DFT results

When the (11-20) surface of MgSiN2 (P3m1) (6.2 Å film) is calculated with PBEsol, the surface energy γ is 1.08 J m⁻².
We ran EAM (force field) on the (10-10) facet of hexagonal close-packed Ni (6.4 Å thick layer) and found that its surface energy γ is 1.75 J m⁻². When Ni (Fm-3m) is measured, the mean surface energy is 1.9 J/m² (solid-vapour, near melting point).
We ran PET-OMat-S (machine-learned potential) on the (010) facet of CrTaO4 (#65) (9.8 Å thick layer) and found that its surface energy γ is 0.62 J m⁻².
When the (110) facet of Mo2Pt3Pd (#25) (9.0 Å thick layer) is calculated with EAM (force field), the surface energy γ is 1.93 J m⁻².
When the (100) facet of LiAlBr4 (#65) (4.2 Å thick layer) is calculated with PBEsol, the surface energy γ is 0.79 J m⁻².
We ran r2SCAN on the (001) facet of Rb2CaH4 (#139) (21.9 Å thick layer) (remark: doubtful: it includes the strain energy of another functional's geometry) and found that its surface energy γ is 0.14 J m⁻².
When the (11-20) surface of CuPt-ordered Ga2AsSb (R3m) (4.2 Å film) is calculated with revPBE (remark: doubtful: it includes the strain energy of another functional's geometry), the surface energy γ is 0.30 J m⁻².
We ran PBE on the (111) facet of CaF2-type NiSi2 (15.7 Å thick layer) and found that its surface energy γ is 1.01 J m⁻².
When the (001) facet of α-cristobalite SiO2 (#92) (5.3 Å thick layer) is calculated with BKS (force field), the surface energy γ is 3.13 J m⁻². Measurements on SiO2 (phase not stated) find a mean surface energy of 0.3 J/m².
When the (110) facet of TaNbP2 (#25) (8.2 Å thick layer) is calculated with PET-OMAD-S (machine-learned potential), the surface energy γ is 2.48 J m⁻².
When the (110) facet of Cs2YAgF6 (#225) (10.0 Å thick layer) is calculated with rev-vdW-DF2 (remark: doubtful: it includes the strain energy of another functional's geometry), the surface energy γ is 0.38 J m⁻².
When the (11-20) facet of GeSiC2 (#160) (4.7 Å thick layer) is calculated with PET-MAD-S 1.6 (machine-learned potential), the surface energy γ is 1.94 J m⁻².
When the (001) facet of rutile TiO2 (7.4 Å thick layer) is calculated with PBE (remark: doubtful: it includes the strain energy of another functional's geometry), the surface energy γ is 1.55 J m⁻². Experimentally, TiO2 (rutile, P42/mnm) has a mean surface energy of 2.2 J/m² (anhydrous surface).
We ran SevenNet-0 (machine-learned potential) on the (11-20) surface of VCrMo2N4 (P-3m1) (7.0 Å film) and found that its surface energy γ is 1.61 J m⁻².
We ran r2SCAN on the (11-20) facet of CdNiSe2 (#160) (6.1 Å thick layer) (remark: doubtful: it includes the strain energy of another functional's geometry) and found that its surface energy γ is 0.41 J m⁻².
We ran MACE-MPA-0 (machine-learned potential) on the (110) facet of Co2FeSi (#225) (6.0 Å thick layer) and found that its surface energy γ is 2.03 J m⁻².
When the (11-20) facet of GaAlB2N4 (#156) (5.7 Å thick layer) is calculated with AM05 (remark: doubtful: it includes the strain energy of another functional's geometry), the surface energy γ is 0.83 J m⁻².
When the (11-20) facet of HgZnS2 (#156) (5.9 Å thick layer) is calculated with PBEsol, the surface energy γ is 0.30 J m⁻².
When the (001) facet of karrooite (MgTi2O5) (#63) (5.0 Å thick layer) is calculated with PBE (remark: doubtful: it includes the strain energy of another functional's geometry), the surface energy γ is 1.10 J m⁻².
We ran rigid-ion Morse (force field) on the (0001) facet of ilmenite MgTiO3 (18.5 Å thick layer) and found that its surface energy γ is 1.09 J m⁻².
When the (100) surface of D022 TaAl3 (I4/mmm) (3.8 Å film) is calculated with PET-MAD-S 1.6 (machine-learned potential), the surface energy γ is 2.13 J m⁻².
When the (0001) facet of A7 Sb (7.4 Å thick layer) is calculated with LDA (remark: doubtful: it includes the strain energy of another functional's geometry), the surface energy γ is 0.33 J m⁻².
When the (11-20) facet of CuPt-type InAlP2 (4.0 Å thick layer) is calculated with PBE+D3(BJ) (remark: doubtful: it includes the strain energy of another functional's geometry), the surface energy γ is 0.78 J m⁻².
We ran PBE on the (110) facet of TiNi2AuZn2 (#99) (4.2 Å thick layer) and found that its surface energy γ is 1.27 J m⁻².
We ran MACE-MPA-0 (machine-learned potential) on the (110) surface of MgO (Fm-3m) (4.5 Å film) and found that its surface energy γ is 2.09 J m⁻². Experimentally, MgO (Fm-3m) has a mean surface energy of 1.04 J/m² (powder, smoke particles, heat of solution).
We ran RPBE on the (11-20) facet of wurtzite CuCl (#186) (3.7 Å thick layer) and found that its surface energy γ is 0.03 J m⁻².
When the (11-20) surface of ZnHgTe2 (R3m) (6.8 Å film) is calculated with r²SCAN+rVV10 (remark: doubtful: it includes the strain energy of another functional's geometry), the surface energy γ is 0.32 J m⁻².
When the (10-10) facet of hexagonal Pd2Ge (5.8 Å thick layer) is calculated with PET-OMAD-S (machine-learned potential), the surface energy γ is 1.50 J m⁻².
When the (11-20) facet of Cu2TeSe (#187) (10.1 Å thick layer) is calculated with SevenNet-0 (machine-learned potential), the surface energy γ is 0.12 J m⁻².
When the (001) facet of NbSeBr (#216) (5.2 Å thick layer) is calculated with PET-OMat-S (machine-learned potential), the surface energy γ is 0.12 J m⁻².
We ran PBEsol on the (0001) facet of Sc2O3 (#167) (9.4 Å thick layer) and found that its surface energy γ is 1.32 J m⁻².
When the (001) facet of monoclinic NiP2 (12.1 Å thick layer) is calculated with PBE (remark: doubtful: it includes the strain energy of another functional's geometry), the surface energy γ is 1.66 J m⁻².